Computed values

## bare Cu(111), HfCl4 adsorbed on a full inhibitor layer of 1,3-dimethylimidazol-2-ylidene (bound by IMe → C5H7N2* + ½ H2; 3.4 per nm²), less one molecule per cell,, 1.48 nm² cell
rev-vdW-DF2//r²SCAN+rVV10 results
remark: not checked against measurements
molecular adsorption energy, E(surface + molecule) − E(surface) − E(molecule): -0.74 eV

## In2O3 in the amorphous state, O atom (bonded to 4 In at 2.16 to 2.30 Å), pristine, quenched model 2
HSE06 on r²SCAN geometries results
remark: such values missed their lab check; a learned potential made the glass
nuclear quadrupole coupling constant C_Q of ¹⁷O: -2.29 MHz

## Ru(0001) (clean surface), reaction Hf(NMe2)4 → C8H23HfN4* + H* (by C-H scission; Hf(NMe2)4 = tetrakis(dimethylamido)hafnium) at a full inhibitor layer of pyridine (bound by pyridine → pyridine*; 2.5 per nm²), 1.57 nm² periodic slab model
r²SCAN+rVV10 results
remark: not checked against measurements; an unconfirmed saddle; the inhibitors move aside, over an unknown barrier
transition-state energy relative to the separated reactants: 0.12 eV
activation barrier from the adsorbed state: 1.08 eV
shift of the transition-state energy by the inhibitor, inhibited less uninhibited surface, each at its best site: 3.69 eV

## one Cr atom on free-standing monolayer 1H-MoSe2 with one Se vacancy in the upper face, where it lands from above
r²SCAN+rVV10 results
remark: this method missed its lab check
out-of-plane position relative to the sheet centre plane: 2.02 angstrom

## quartz (SiO2) (space group No. 154), Sc dopant on a Si site (Sc(Si)), charge +1, spin 1, about C1 symmetry, nucleus: O with 1 Si at 1.60 Å and 1 Sc at 1.90 Å, 2.75 Å from the atom with the most spin
DD-PBE0 on HSE06 geometries results
remark: a lower, rearranged state exists
Fermi contact hyperfine coupling a_iso of ¹⁷O: -9.26 MHz
oxygen-17 anisotropic hyperfine constant b, defined by A∥ = a + 2b: -2.00 MHz
¹⁷O quadrupole coupling constant: -2.49 MHz
net spin within the atom's Voronoi cell: 0.023 electrons

## w-AlN:Ga with Ga at 33.3% of cation sites, fully relaxed Al32Ga16N48 supercell, one special quasi-random structure
r²SCAN+rVV10 results
static dielectric tensor component ε11 = ε22 at constant strain (3 ∥ c): 8.32
ε33^S (static): 9.51

## amorphous 2:1:2 indium-gallium-zinc oxide, Zn atom (bonded to 4 O; 4.00 Å from the defect) at an O vacancy (charge +2; the missing O was bonded to 2 In and 1 Zn; nearest metals In at 2.1 Å, In at 2.4 Å, Zn at 2.7 Å, Ga at 3.1 Å and Zn at 3.4 Å)
r2SCAN results
remark: such values missed their lab check; a learned potential made the glass
C_Q (e²qQ/h) of ⁶⁷Zn: 27.1 MHz
EFG asymmetry parameter η: 0.52

## fully passivated Si(100)-2×1 with one OH on each dimer atom along one side of the row and one H on each along the other, band of the Si-O stretch of OH bonded to Si (one mode per cell) at the reacting site before the step O-H* + MoO2Cl2 → O-MoO2Cl* + HCl, slab model with a cell area of 1.2 nm²
r²SCAN+rVV10 results
remark: not checked against measurements; this method's intensities are noisy on Si and Ge, and weak ones by twofold or more
IIR per cell (E ⊥ surface): 63 km/mol

## vapor-phase ligand metathesis of CuCl with AlI3 giving CuI and AlClI2
CCSD(T)//ωB97X-D3(BJ) results
remark: not checked against measurements
ΔH_rxn at 298 K: -50.6 kJ mol⁻¹

## gas-phase ion-pair process e⁻ + WO2(OH) → WO2⁺ + OH⁻ + e⁻
PBE0-D3(BJ)//ωB97X-D3(BJ) results
remark: not checked against measurements
thermodynamic energy threshold E_thr at 0 K: 12.41 eV

## tungsten–thallium neutral-atom pair in isolation, lowest-energy electronic solution found, vs. two non-interacting atoms
scalar-relativistic PBE0 results
remark: not checked against measurements; lacks spin-orbit coupling, which matters here
interaction energy ΔE_int at 2 Å: 4.656 eV
interaction energy ΔE_int at 2.2 Å: 1.158 eV
interaction energy ΔE_int at 2.4 Å: -0.626 eV
interaction energy ΔE_int at 2.6 Å: -1.378 eV

## the gas-phase dissociative ionization e⁻ + BHMe2 → BMe2⁺ + H + 2 e⁻
r²SCAN-D4//ωB97X-D3(BJ) results
remark: not checked against measurements
thermodynamic energy threshold E_thr at 0 K: 10.30 eV

## TiCp(OMe)3 adsorbed on hydroxylated α-Al2O3(0001), with 15.3 bridging OH per nm², coverage 0.73 × 10¹⁴ cm⁻², molecular state
r²SCAN+rVV10 results
remark: not checked against measurements
ΔE_ads (negative means binding): -1.02 eV

## one ruthenium atom on free-standing monolayer 1H-WS2 with one tungsten vacancy
HSE06+rVV10 on r²SCAN+rVV10 geometries results
remark: not checked against measurements; a trap on the path costs more to leave; leaving the opening costs more
out-of-plane migration barrier through the layer from the landing site: 0.23 eV

## the gas-phase reaction TiCl4(py) → TiCl4 + pyridine, py: pyridine
a collision-limit estimate on PBE0-D3(BJ) results
remark: not checked against measurements
log10 k∞ (s⁻¹), upper bound, 200 °C: 11.0
log10 k∞ (s⁻¹), upper bound, 300 °C: 12.3
log10 k∞ (s⁻¹), upper bound, 400 °C: 13.1

## gas-phase silylation Rh(hfac)(CO)2 + Si2H6 → Rh(SiH3)(CO)2 + SiH3OC(CF3)(CHC(CF3)(O)), hfac: hexafluoroacetylacetonate
PBE0-D3(BJ)//ωB97X-D3(BJ) results
remark: not checked against measurements
enthalpy change at 298 K from the separated reactants to the singlet activated complex of step 1 of 2: 65.3 kJ mol⁻¹

## interstitial H at the (112)[1-10] symmetric tilt grain boundary in C11b MoSi2, segregant areal density 4.89 nm^-2
PBEsol + Landauer transport results
remark: the same calculation in r2SCAN missed its lab check on pure metals' clean boundaries; the functionals differ widely on the added resistance; may not be converged; sensitive to the cell, as the crystal has few channels
RA_doped − RA_clean: -3.3 fΩ m²
Sharvin-corrected specific resistance: 10.4 fΩ m²
mean electron reflectivity: 60.2 %
ballistic Landauer conductance per unit area: 0.05757 ×10¹⁵ S/m²

## Ir(fcc)/Ta(bcc, 4 ML)/Ir(fcc) stack in the (111)/(110)/(111) orientation, lowest layer named first, shared in-plane supercell holding 6:5:6 surface cells, peak strain 0.9%, angle between close-packed rows across the lower interface 19°, across the upper 19°, metal on the two sides in twinned orientations
RPBE results
remark: the same calculation in r2SCAN missed its lab check; an idealized interface
adhesion energy of the Ta/upper Ir interface: 4.88 J/m²

## the aqueous conversion of [WO2(C2H5O2)(OH)(H2O)] (distorted octahedral, singlet, ligand bound by 1 alcohol O and 1 alcohol OH, protonated at coordinated alcohol O) to [WO(C2H4O2)(OH)2(H2O)] (octahedral, singlet, ligand bound by 2 alcohol O), balanced by liquid water; ligand, in any protonation state: ethylene glycol
r²SCAN-D4/SMD//B3LYP-D4 with no outer waters results
remark: not checked against measurements
standard-state Gibbs free energy change (25 °C): -1.8 kJ mol⁻¹

## bare C54-TiSi2(001), reaction [C6H6N]* + HfCl4 → Cl* + [C6H6N]HfCl3 at a full inhibitor layer of aniline (bound by aniline → C6H6N* + H*; 4.5 per nm²), 1.57 nm² cell, gas at 10 Pa
transition-state theory on r²SCAN+rVV10 results
remark: not checked against measurements; from a constrained structure, not a true saddle; the slab has a lower form; with estimated vibrations
log₁₀ of the net reaction rate per surface site (s⁻¹) at 150 °C, side reactions ignored: -15.0
log₁₀ of the net reaction rate per surface site (s⁻¹) at 250 °C, side reactions ignored: -12.3
log₁₀ of the net reaction rate per surface site (s⁻¹) at 350 °C, side reactions ignored: -10.4

## ScAl7N8 (space group No. 8), interstitial Zn (Zn(i)), ordered structure, atoms exchanged with the bulk elements
rev-vdW-DF2 with HSE06 band edges results
remark: a lower state may be missing; not checked against measurements
formation energy with the Fermi level at midgap: 4.68 eV
favored charge state for the Fermi level at the gap center: 2 e

## the aqueous cleavage of the Si-O bond of Si(OH)2-O in the ring Si(OH)2O(SiH2O)2 (a cluster model of strained SiO2) by HF with H3O⁺, 3 further explicit waters, etchant at 1 mol/L, its parts already together, associative path
LC-ωPBE-D3(BJ)/SMD//B3LYP-D4 results
remark: this method missed its lab check; the change with temperature is unreliable
log10 of the pseudo-first-order Eyring rate constant per bond in s⁻¹ at 80 °C and 1 mol/L preassociated etchant: 1.5

## second intermediate in the aqueous cleavage of the Si-N bond of Si(OH)3-NH2 (a cluster model of silicon nitride) by water, 6 further explicit waters, in pure water, associative path; at this point: adduct
ωB97M-V/SMD//B3LYP-D4 results
Wiberg bond order (WBO) of the silicon–nitrogen bond to the leaving group: 0.44
IAO atomic charge at the Si centre: 1.86 e
IAO charge on the leaving N: -0.76 e

## surface reaction Hf(NH)Br2(ads) → Hf(HBr)NBr(ads) on HfN(100) with Hf/N termination
rev-vdW-DF2 results
remark: this method puts whole depositions too far uphill; the program warned about an electronic state
reaction energy at infinite separation of the adsorbed species: 2.93 eV